BSe, neutral B monovacancy (VB) in a sheet, 36-atom cell, B-rich / TM (remark: doubtful: it includes the strain energy of another functional's geometry) / formation energy E_f: 1.91 eV
ZrHf3Pb2Ba2O12 (#115) / DFT-r2SCAN (remark: doubtful) / harmonic average of the effective mass of holes over crystal directions: 1.617 mₑ
GaRuZrSc (#99), Ti on the Sc site (TiSc), 1 in 8 / BEEF-vdW / mean density of states in a window of roughly ±0.4 eV centred on EF: 0.498 states/eV per atom
Sc6Ru5Co (Immm), neutral Co-on-Ru antisite (site 2 of 3), 24-atom cell, from the pure elements / AM05 (remark: doubtful: it includes the strain energy of another functional's geometry) / formation energy E_f: 0.34 eV
V2SrO6(110) surface (#12), 13.4 Å film / WC / calculated E_gap: 2.44 eV
HgCdTe2 (#14), neutral Te monovacancy (VTe) (site 2 of 2), 32-atom cell, from the pure elements / HSE06+D3(BJ) (remark: doubtful: it includes the strain energy of another functional's geometry) / formation energy E_f: 1.94 eV
In7Ir2Ca(100) surface (#139), 6.8 Å film / DFT-r2SCAN / work function: 4.08 eV
CuSr2Ba2 (#123) / rev-vdW-DF2 (remark: doubtful: it includes the strain energy of another functional's geometry) / formation energy: -0.01 eV/atom